DFT results

* CuPS₃ [P4₂/mnm, tetragonal]: r²SCAN B/G 2.02, speed of sound (longitudinal) 4.18 km s⁻¹, transverse elastic wave velocity v_t 2.28 km s⁻¹, mean sound speed 2.55 km s⁻¹, Debye temperature θ_D 274 K, minimum lattice thermal conductivity κ_min 0.64 W/(m·K)
* barium manganese zirconium oxide (Ba₃Mn₂ZrO₉) [P6₃/mmc, hexagonal]: r2SCAN+U B/G 1.69, speed of sound (longitudinal) 6.42 km s⁻¹, transverse elastic wave velocity v_t 3.70 km s⁻¹, mean sound speed 4.11 km s⁻¹, Debye temperature θ_D 515 K, minimum lattice thermal conductivity κ_min 1.4 W/(m·K)
* Fe-Ga compound Fe₅Ga [C2/m, monoclinic]: r²SCAN (remark: metallic, and in good metals electrons carry most of the heat) B/G 1.97, speed of sound (longitudinal) 5.82 km s⁻¹, transverse elastic wave velocity v_t 3.20 km s⁻¹, mean sound speed 3.57 km s⁻¹, Debye temperature θ_D 465 K, minimum lattice thermal conductivity κ_min 1.3 W/(m·K)
* V-Rh compound V₁₅Rh [Pm-3m, cubic]: r²SCAN (remark: metallic, and in good metals electrons carry most of the heat) B/G 3.71, speed of sound (longitudinal) 6.06 km s⁻¹, transverse elastic wave velocity v_t 2.70 km s⁻¹, mean sound speed 3.04 km s⁻¹, Debye temperature θ_D 383 K, minimum lattice thermal conductivity κ_min 1.1 W/(m·K)
* SrRuIrB2 [I-4m2]: r²SCAN (remark: metallic, and in good metals electrons carry most of the heat) B/G 1.75, speed of sound (longitudinal) 4.73 km s⁻¹, transverse elastic wave velocity v_t 2.69 km s⁻¹, mean sound speed 3.00 km s⁻¹, Debye temperature θ_D 349 K, minimum lattice thermal conductivity κ_min 0.86 W/(m·K)
* calcium cobalt germanide (CaCoGe₂) [Cmcm, orthorhombic]: r²SCAN (remark: metallic, and in good metals electrons carry most of the heat) B/G 1.77, speed of sound (longitudinal) 4.89 km s⁻¹, transverse elastic wave velocity v_t 2.77 km s⁻¹, mean sound speed 3.08 km s⁻¹, Debye temperature θ_D 353 K, minimum lattice thermal conductivity κ_min 0.86 W/(m·K)
* Sr-Y-In compound Sr₅YIn₆ [Immm, orthorhombic]: r²SCAN (remark: metallic, and in good metals electrons carry most of the heat) B/G 1.76, speed of sound (longitudinal) 3.41 km s⁻¹, transverse elastic wave velocity v_t 1.94 km s⁻¹, mean sound speed 2.16 km s⁻¹, Debye temperature θ_D 202 K, minimum lattice thermal conductivity κ_min 0.40 W/(m·K)
* Mg-Cu compound Mg₅Cu [P4/mmm, tetragonal]: r²SCAN (remark: metallic, and in good metals electrons carry most of the heat) B/G 1.91, speed of sound (longitudinal) 5.53 km s⁻¹, transverse elastic wave velocity v_t 3.07 km s⁻¹, mean sound speed 3.42 km s⁻¹, Debye temperature θ_D 375 K, minimum lattice thermal conductivity κ_min 0.88 W/(m·K)